First-principles data

optB88-vdW//rev-vdW-DF2 gives the reaction Ir(C2H4)2(Cp)* + O* → Ir(cyclo[CCHCHCHCH])(C2H4)2* + OH* on Ir(111) (remark: this method puts whole depositions too far uphill) a reaction energy with each species adsorbed separately of -2.27 eV.
HSE06 hybrid DFT predicts that HfO2:Ni (6.25 cat%) in the monoclinic P21/c phase with compensating V_O on 3.12% of sites (stress-free, Hf30Ni2O62 SQS supercell, one configuration) has an orientationally averaged static dielectric constant, clamped cell of 16.3, a minimum principal value of the static relative permittivity tensor at fixed strain of 14.0, an intermediate principal static dielectric constant (strain-clamped) of 16.9 and a maximum principal static dielectric constant, strain-clamped of 18.0.
RPBE//rev-vdW-DF2 gives the reaction 6 Al(C2H5)3(g) + 1/2 [ScBr3]2(g) → Al3Sc(s) + 3 Al(C2H5)2Br(g) + 6 C2H4(g) + 6 C2H6(g) (remark: this method missed its lab check, putting depositions too far uphill) an electronic energy of reaction of -0.42 eV, a ΔG_rxn (200 °C, each gas at 1 bar) of -5.57 eV, a ΔG_rxn (300 °C, each gas at 1 bar) of -6.58 eV and a ΔG_rxn (400 °C, each gas at 1 bar) of -7.56 eV.
rev-vdW-DF2//r²SCAN+rVV10 predicts that the reaction HfCp(NMe2)3 → Hf(C5H5)(NMe2)2* + NMe2* (HfCp(NMe2)3 = (cyclopentadienyl)tris(dimethylamido)hafnium) at a full inhibitor layer of HCOOH (bound by HCOOH → CHO2* + ½ H2; 7.6 per nm²), less one molecule per cell, on bare (0001) face of ruthenium (simulation cell cross-section 1.57 nm²) (remark: not checked against measurements; an unconfirmed saddle; the inhibitors move aside, over an unknown barrier) has an apparent activation energy relative to the separated reactants of 1.28 eV, an Ea from the adsorbed state of 2.16 eV and a shift of the transition-state energy by the inhibitor, inhibited less uninhibited surface, each at its best site of 3.05 eV.
r²SCAN+rVV10 gives Gd/Nb co-substituted HfO2 (monoclinic, P21/c) with cation fractions of 12.5% and 12.5%, respectively (stress-free, Hf24Gd4Nb4O64 SQS supercell, one configuration) an orientationally averaged static dielectric constant, clamped cell of 19.6, a minimum principal value of the static relative permittivity tensor at fixed strain of 15.6, an intermediate principal static dielectric constant (strain-clamped) of 20.5 and a maximum principal static dielectric constant, strain-clamped of 22.6.
r²SCAN+rVV10 gives a Cl atom (bonded to Al of the surface; accepting 4 H bonds from N) of reacted SiCl4 (split into Cl3H2NSi (with NH2 from the slab, with no bond to the surface) and Cl (on Al)) on AlN(0001) slab with a mixed top termination of 75% Al–NH2 and 25% Al–NH3 (1.00 nm⁻² coverage) (remark: the slab has an unscreened polarization field; other products may be lower) an adsorbate–surface Cl–Al bond length of 2.22 Å, a d_min(H···A) for H-bonds accepted from N of 2.28 Å and a vertical position with respect to the top non-H surface atom prior to adsorption of 0.3 Å.
ωB97X-D3(BJ) predicts that gaseous RuO3 (name: ruthenium trioxide) has a Ru(center)–O(ligand) distance of 1.655 Å and an O–Ru–O valence angle of 120 °.
r2SCAN meta-GGA gives a free-standing wire, 0.63 nm across and running along [111], of TiN (titanium mononitride) (space group #225) (24 atoms per unit cell, composition Ti12N12) (remark: magnetic here, unlike the bulk, perhaps spuriously) an average bond length change upon relaxation from the ideal cut of -4.6 % and a largest center-to-center distance between atoms across the nanowire of 4.9 Å.
r²SCAN+rVV10 gives the etch step (*Si)2(*SiH)SiH + H2O2(g) → (*Si)2SiH(OH) + *SiH(OH) (H2O2 breaking the Si-Si dimer bond) on Si(100)-(2×1):H with one H on each dimer atom (1.18 nm^2 surface supercell) (remark: other bonds change too) a ZPVE correction to ΔE_rxn (product relative to separated reactants) of 0.05 eV.
r²SCAN+rVV10 predicts that the band of the wag of CH2 bonded to C and N (2 modes per cell) at the reacting site after the step Hf(NEtMe)4 → Hf(NEtMe)3* + NEtMe* on clean β-Si3N4(0001) surface (supercell cross-section 1.5 nm²) (remark: such values missed their lab check in r2SCAN+rVV10; the product may have lower forms) has a harmonic band position averaged over modes with intensities as weights of 1379 cm^-1.
r²SCAN + T-matrix and Boltzmann transport gives Sb_Ga in β-gallium(III) oxide (space group #12) (neutral defects on octahedrally coordinated Ga sites at 1×10²⁰ cm⁻³) (remark: this method missed its lab check) a mean inverse phonon lifetime at 1.5 THz from the defect mass difference alone of 0.29 ns⁻¹, a mean inverse phonon lifetime at 2 THz from the defect mass difference alone of 1.3 ns⁻¹, a mean inverse phonon lifetime at 3 THz from the defect mass difference alone of 12 ns⁻¹, a mean inverse phonon lifetime at 4 THz from the defect mass difference alone of 28 ns⁻¹ and a mean inverse phonon lifetime at 6 THz from the defect mass difference alone of 16 ns⁻¹.
PBE0-D3(BJ)//ωB97X-D3(BJ) predicts that the gas-phase ion-pair formation e⁻ + Te(vinyl)2 → Te(vinyl)⁻ + C2H3⁺ + e⁻ (remark: not checked against measurements) has a thermodynamic threshold (T = 0 K) of 9.39 eV.
rev-vdW-DF2//r²SCAN+rVV10 predicts that the reaction In* + 3 F* + 3 HCl(g) → In vacancy + InCl3(g) + 3 HF(g) at a top In atom (originally bonded to 3 O and 3 F) on fluorinated bixbyite In2O3(111), with 3.4 F per nm² (1.78 nm² cell) (remark: r2SCAN+rVV10 missed its lab check on which materials etch) has a total reaction energy per atom removed of 3.78 eV.
LDA on r²SCAN+rVV10 geometries predicts that the short-circuited CoAl(001)/wz-AlN(0001)/CoAl(001) heterostructure with each electrode terminated by its Al plane (8 cation layers thick, CsCl-type CoAl strained to match the film, abrupt interfaces, single domain) (remark: not checked against measurements) has a normal component of the electric field within the film (negative if directed against the polarisation) of 5.9 MV/cm.
r2SCAN meta-GGA predicts that Ba-doped polar orthorhombic HfO2 (Pca2₁) with Ba on 3.12% of cation sites and charge-compensating vacancies on 1.56% of O sites ((111)-oriented film, ε = +3% (biaxial), one Hf31BaO63 special quasirandom structure, monodomain, x1 along the long cell axis, x3 along P referenced to fluorite) (remark: not checked against measurements; functionals disagree widely) has an effective piezoelectric coefficient d33,f of a clamped film along the film normal of -4.10 pm/V.
r²SCAN ΔSCF gives a Hf atom (bonded to 5 O at 1.94 to 2.27 Å and 1 F at 2.20 Å; bonded to the added F; 3.0 Å into the monoclinic HfO2(010) from the electrode's outer plane) at F on O's site (2.0 Å into the monoclinic HfO2(010) from the electrode's outer plane) in a stack of stack of HfO2 (monoclinic, (010) orientation) between TiN(001) electrodes with its oxygen content raised by 3.7 atoms/nm² (remark: atoms' shifts narrowly missed their lab check; one small model of the interface; a final state screened by an electron from the metal, up to 1 eV under the poorly screened one; the shift's zero is unsure by a few tenths of an eV; the frozen core made Hf's shifts 21% too large in test molecules) a Hf 4f core-level shift relative to the mean binding energy 3 to 5.5 Å from the metal in defect-free monoclinic HfO2(010) of -0.02 eV.
rev-vdW-DF2//r²SCAN+rVV10 predicts that the removal of one surface atom as H2O(g) on initially bare rutile TiO2(110), after adsorbing 7.8 HBr per nm² (1.15 nm² cell) (remark: not checked against measurements; an upper bound; sensitive to the slab's thickness) has a lowest removal energy found among the sites, with any ligands supplied by the surface of 0.80 eV.
ωB97M-V//ωB97X-D3(BJ) gives the gas-phase dissociative electron attachment e⁻ + Si(O)Me2 → Si(O)Me + CH3⁻ (remark: not checked against measurements) a thermodynamic threshold (T = 0 K) of 3.62 eV.
rev-vdW-DF2 predicts that the reaction Mo((CH3)3CN)2(N(CH3)2)2* → Mo(CH3C(CH2)(CH3)N)((CH3)3CN)(N(CH3)2)2* + H* on Mo(110) precovered with 3.4 N(CH3)2 per nm² (cell cross-section 1.75 nm^2) (remark: this method missed its lab check on clean surfaces' barriers; the layer rearranges into a higher form than its reference, and a lower one may exist) has an activation energy from the adsorbed reactant of 0.85 eV and an ETS relative to the gas-phase reactant of 0.32 eV.
transition-state theory on HSE06-D3(BJ)//r²SCAN+rVV10 predicts that the reaction O-ZrCl3* + H2O → O-ZrCl2(OH)* + HCl (co-reactant's ligand exchange; following O-H* + ZrCl4 → O-ZrCl3* + HCl; the grafted Zr is bonded to one O and one OH of the surface) on OH-terminated amorphous InGaZnO4 (6.9 OH/nm²) (periodic surface cell, 1.16 nm²) (remark: r2SCAN+rVV10 missed its lab check on barriers; a higher saddle may lie on the way; one patch of a glass that a learned potential made; other bonds change too; the products lie above the transition state; the reference surface relaxed to a lower form) has a log10 of the rate constant in s⁻¹ from the adsorbed state at 400 °C of 5.2.
DD-PBE0 predicts that substitutional F on the O site in amorphous Ga-Zn-O (Ga:Zn = 5:1) (Ga–O bond distances of 1.87, 1.93 and 1.95 Å at this oxygen site before the defect is introduced) (remark: a learned potential made the glass; not checked against measurements; one site in one model; includes a lasting rearrangement of the glass) has an O-vacancy filling reaction energy vs. ½F2 (q_empty = 0, q_filled = +1, EF at CBM, favorable below zero) of -3.73 eV and an O-vacancy filling reaction energy vs. ½F2 (q_empty = +2, q_filled = +1, EF at CBM, favorable below zero) of -5.59 eV.
HSE06 on r²SCAN geometries gives an O atom (bonded to 4 Zn; 3.38 Å from the defect) at an O vacancy (charge +2; the missing O was bonded to 1 Ga and 3 Zn; nearest metals Zn at 1.9 Å, Zn at 2.4 Å, Ga at 2.8 Å, Zn at 3.0 Å and Zn at 3.1 Å) in amorphous In-Ga-Zn-O (In:Ga:Zn = 1:3:6) (remark: such values missed their lab check; a learned potential made the glass) a ¹⁷O C_Q of 1.69 MHz.
HISS gives interstitial H near the interfaces of the Hf0.5Zr0.5O2/SiO2 stack on Si(001) (1.0 Å into the Si from interface 1, the upper (001) face of Si against SiO2, bonded to 2 Si at charge +1, bonded to 1 Si at charge -1, Fermi level at the VBM of Si, against H2 molecules) (remark: one site in one model; a lower state of another sort isn't counted; not checked against measurements) a formation energy (q = 0) of 1.68 eV.
HSE06 on r²SCAN geometries predicts that an O atom (bonded to 1 In and 3 Zn; 1.77 Å from the defect) at interstitial H (charge -1; as a hydroxyl; nearest metals Zn at 2.2 Å, Zn at 2.3 Å, In at 2.5 Å, In at 2.6 Å and In at 2.6 Å) in amorphous In-Zn oxide (In:Zn = 1:3) (remark: such values missed their lab check; a learned potential made the glass; it may ionize in a larger cell; metals trap two of the electrons, and in HSE06 such forms are almost never as stable as charge +1; includes a lasting rearrangement of the glass) has a ¹⁷O C_Q of -2.60 MHz.